Calculated properties

Calculations on ClF3 adsorbate on OH/NH-terminated β-Si3N4(0001) (6.0 OH nm⁻², 6.0 NH nm⁻²) (molecular adsorbate, areal density 0.67 nm⁻²) with rev-vdW-DF2//r²SCAN+rVV10 (remark: not checked against measurements; the surface is metastable, as it has a lower form; at best metastable, as a reacted form is lower in r2SCAN+rVV10) yield an adsorption energy (negative if bound) of -0.61 eV.
Calculations on a Zn atom (bonded to 4 O; to 5 O without the defect; 3.31 Å from the defect) at interstitial H (charge -1; as a hydroxyl; nearest metals Ga at 2.3 Å, Zn at 2.4 Å, In at 2.9 Å, Zn at 3.1 Å and In at 3.3 Å) in amorphous 2:1:2 indium-gallium-zinc oxide with HSE06 on r²SCAN geometries (remark: such values missed their lab check; a learned potential made the glass; the structure isn't a minimum in HSE06; metals trap two of the electrons, and in HSE06 such forms are almost never as stable as charge +1; includes a lasting rearrangement of the glass) yield a ⁶⁷Zn C_Q of -16.6 MHz.
Calculations on an O atom (neighbours Ga at 1.82 Å (which has 4 O), Ga at 1.94 Å (5 O), Ga at 1.98 Å (6 O); 2.28 Å from the defect) at an O vacancy (charge +2; the missing O was bonded to 3 Ga; nearest metals Ga at 2.1 Å, Ga at 2.1 Å, Ga at 2.2 Å, Ga at 3.1 Å and Ga at 3.1 Å) in amorphous Ga2O3 with r²SCAN with a full core hole (remark: such values missed their lab check; a learned potential made the glass) yield a chemical shift of the O K absorption edge onset vs. the same atom with the defect absent of -0.16 eV and a defect-induced shift of the same atom's O K-edge absorption centroid of -0.26 eV.
With r²SCAN with a full core hole, we obtain for an O atom (of a hydroxyl; neighbours In at 2.17 Å (which has 6 O), In at 2.21 Å (5 O), In at 2.38 Å (6 O); H at 0.971 Å; 0.97 Å from the defect) at interstitial H (charge +1; as a hydroxyl; nearest metals In at 2.7 Å, In at 2.7 Å, In at 2.7 Å, In at 3.2 Å and In at 3.8 Å) in am-In2O3 (broadening width 1 eV, energies corrected to reproduce the experimental peak in ZnO) (remark: not checked against measurements; a learned potential made the glass; the structure isn't a minimum in HSE06) an oxygen K-edge photoabsorption cross section at peak 1 of 3 of 1.69 Mb, an O K-edge XAS intensity at the top of peak 2 of 3 (as a cross section) of 0.92 Mb and a maximum cross-section of the 3rd of 3 peaks in the O K-edge absorption spectrum of 0.51 Mb.